TeS2 [R-3m] | optB86b-vdW | density ρ 4.26 g/cm3 | signed distance to the hull of all other phases (positive above) 32 meV/atom
hexagonal close-packed Ti | DFT-r2SCAN | density ρ 4.59 g/cm3 | signed distance to the hull of all other phases (positive above) 22 meV/atom | cohesive energy per atom 4.67 eV per atom | electronic DOS g(EF) 0.81 per eV per atom; vs experimental value: density 4.51 g/cm³ (α, hcp, 293 K), cohesive energy 4.85 eV per atom (α (hcp))